r2SCAN+U+rVV10 gives the (20-21) surface plane of 2H-AuAlO2 (P6_3/mmc) (remark: may be polar) a surface energy of 1.48 J m⁻².
r2SCAN+rVV10 predicts that the (130) surface of InSb15Br48 (Cm) (remark: perhaps lowered by a distortion) has a surface energy of 0.17 J m⁻².
DFT-r2SCAN gives the (10-14) surface plane of Sr9Ca17ZnO27 (R3m) a surface energy of 1.21 J m⁻².
DFT-r2SCAN gives the (21-31) surface plane of Ba8La15ScO32 (R-3m) (remark: perhaps lowered by a distortion) a surface energy of 0.91 J m⁻².